formula	symmetry	case	method	remark	result
zincblende SiGe	-	interstitial Ca (Ca_i) diffusion, an ordered alloy, path: the lowest for long-range travel, charge +2	DFT-HSE06	not checked against measurements	lowest eigenvalue of the saddle-point elastic dipole tensor relative to the orientation-averaged ground state (positive for lattice expansion) -8.1 eV; ΔP_2 (ΔP_1 ≤ ΔP_2 ≤ ΔP_3), principal values of the saddle-point elastic dipole minus the orientation-averaged ground-state dipole, positive = expansive 7.8 eV; maximum eigenvalue of the elastic dipole difference P_saddle − ⟨P_gs⟩, with ⟨ ⟩ the average over orientations (positive = expansive) 7.8 eV
gaseous IrFCl2	-	name: dichlorofluoroiridium	CCSD(T)//ωB97X-D3(BJ)	not checked against measurements	vertical ionization energy 10.11 eV; EA_vert 3.06 eV; EA (adiabatic) 3.34 eV; anion VDE 3.52 eV
F⁻ formation from gaseous TiF4(AsH3) by electron-induced ion-pair dissociation, leaving TiF3(AsH3)⁺	-	-	ωB97M-V//ωB97X-D3(BJ)	not checked against measurements	E_th (thermochemical, 0 K) 9.53 eV
gas-phase dissociative electron attachment e⁻ + ZrCl4(NMe3) → ZrCl3(NMe3) + Cl⁻	-	-	r²SCAN-D4//ωB97X-D3(BJ)	not checked against measurements	E_th (thermochemical, 0 K) 1.16 eV
CH3CHNH on Rh(111)	-	-	rev-vdW-DF2	-	nearest-neighbour C_ads–Rh_surf distance 2.09 angstrom; nearest-neighbour N_ads–Rh_surf distance 2.06 angstrom; length of the longest C-H bond within the adsorbed species 1.11 angstrom; C–C bond distance in the adsorbate 1.51 angstrom; intramolecular C–N bond length of the adsorbed species 1.44 angstrom; intramolecular N–H bond length of the adsorbed species 1.03 angstrom
atomic oxygen incorporated interstitially just below the Al-terminated (001) facet of θ-CuAl2	-	O in its lowest-energy position at 2.15–5 Å depth, 1.4 atoms nm⁻²	BEEF-vdW on rescaled rev-vdW-DF2 geometries	the same calculation in rev-vdW-DF2 missed its lab check on pure metals	E_abs(O) relative to gas-phase H2O minus H2 (negative = energetically favorable) -1.19 eV; energy referenced to oxygen adsorbed on the surface 0.83 eV
Ta	Im-3m	substrate-free layer, 0.94 nm thick, parallel to the (110) plane, 4-atomic-layer film with current flowing along [001] at 300 K	DFT-r2SCAN	not checked against measurements	ballistic conductance per unit width 18.2 G₀/nm; ballistic conductance per unit cross-sectional area 1.51 ×10¹⁵ S/m²; specific ballistic conductance (G/A) divided by its bulk value 0.858; σ/σ_bulk in the constant relaxation time approximation with τ = τ_bulk 0.807
Ir	Fm-3m	substrate-free layer, 4.04 nm thick, parallel to the (100) plane, 21-atomic-layer film with current flowing along [001] at 300 K	DFT-r2SCAN	not checked against measurements; a lower magnetic state may have been missed	conductance per unit width in the ballistic limit (Fermi energy shifted by -0.2 eV) 87.6 G₀/nm; conductance per unit width in the ballistic limit (Fermi energy shifted by -0.1 eV) 88.5 G₀/nm; conductance per unit width in the ballistic limit (Fermi energy shifted by +0.1 eV) 92.9 G₀/nm; conductance per unit width in the ballistic limit (Fermi energy shifted by +0.2 eV) 94.5 G₀/nm
alpha-GaN	-	Si incorporated on the N sublattice (Si_N)	DD-RSH-CAM	an unsure finite-size correction; this method missed its lab check	(+5/+3) defect level above the top of the valence band 1.13 eV; (+5/+3) defect level below the bottom of the conduction band 2.51 eV
fluorinated bixbyite In2O3(111) at 3.4 bridging F per square nanometre, following replacement of 2.3 O per square nanometre by 2 F apiece	-	in-plane supercell area: 1.78 nm2	rev-vdW-DF2//r²SCAN+rVV10	a rebuilt layer, which a real surface needn't reach	vacuum-level shift ΔE_vac from the unmodified surface, with the slab-interior potential as reference 0.30 eV
layered hexagonal phase of AlN with hafnium on 18.8% of the cation sites and a compensating cation-vacancy concentration of 6.25% of those sites, constrained to stay flat	-	stress-free, Al36Hf9N48 SQS supercell, one configuration	DFT-r2SCAN	not checked against measurements	a-axis lattice parameter 3.381 angstrom; c 4.285 angstrom
rupture of the Si–N linkage of Si(NH2)F2–NH2 (a molecular model of silicon nitride) by HF and H3O⁺ acting together in water	-	1 M pre-complexed etchant, +3 explicit H2O, associative route	PBE0-D3(BJ)/SMD//B3LYP-D4	this method missed its lab check	free energy of the pre-reaction complex with respect to the isolated reactants at 25 °C 10.1 kJ/mol; Gibbs free energy of the first intermediate (adduct) relative to the separated reactants at 25 °C -54.7 kJ/mol; ΔG of the second intermediate vs. separated reactants (adduct, 25 °C) -57.4 kJ/mol; ΔG(separated reactants → adduct IM3) at 25 °C -82.8 kJ/mol; ΔG‡ for Si-O bond formation via TS3 measured from the separated reactants at 25 °C -72.6 kJ/mol; ΔG(separated reactants → adduct Int4) at 25 °C -131.1 kJ/mol
SiMe3(NHSiMe3) adsorbed on bare monoclinic WO3(001)	-	coverage 0.92 × 10¹⁴ cm⁻², molecular state	r²SCAN+rVV10	not checked against measurements; the gap nearly closes, so it's sensitive to the cell and method; at best metastable, as a reacted form is lower in r2SCAN+rVV10	adsorbate binding energy E_b (more negative = stronger binding) -1.04 eV
HCl adsorbed at the bare (100) facet of TaC	-	coverage 0.78 × 10¹⁴ cm⁻², molecular state	r²SCAN+rVV10	at best metastable, as a reacted form is lower in r2SCAN+rVV10	net atoms-in-molecules (Bader) charge on the adsorbate -0.11 e; change in surface work function due to the adsorbate 0.42 eV
InGaZnO4	P2/m	gallium–oxygen divacancy (V_Ga–V_O), cation-ordered structure, O site coordinated by 2 Ga + 2 Zn, average distance 1.99 Å, total magnetic moment 1 μB for q = +2 and 2 μB for q = +1, metastable configuration for q = +2	HSE06 + one-dimensional multiphonon theory	may be a broken-symmetry spin state; one charge is never the lowest (negative U); other routes probably dominate; such values missed their lab check badly, and real capture can be far faster	σ_p(T = 450 K) for direct multiphonon capture of a hole at a defect of charge +1 3.5e-21 cm²; direct multiphonon rate coefficient for hole capture at T = 300 K into the defect with initial charge q = +1 4e-15 cm³/s; E_a(σ_p) near 300 K, q = +1 before capture 0.14 eV
clean monoclinic HfO2(001) slab	-	F atom (bonded to 2 Hf of the surface) of reacted WF6 (split into F5OW (with O from the slab, on Hf) and F (on Hf)), surface coverage 0.95 nm⁻²	r²SCAN ΔSCF on r²SCAN+rVV10 geometries	its lab check passed, but had no case like this; the surface is metastable, as it has a lower form; other products may be lower	E_B(F 1s) (adsorbate-free surface E_vac = 0, calibrated to one experimental line) 690.96 eV